Q: What does HSE06 on r2SCAN geometries give for a Ga atom (bonded to 5 O at 1.88 to 2.04 Å) in amorphous InGaZnO4 (a-InGaZnO4) (non-defective cell, melt-quench realization 7) (remark: such values missed their lab check; a learned potential made the glass)?
A: The C_Q(⁷¹Ga) is -16.0 MHz.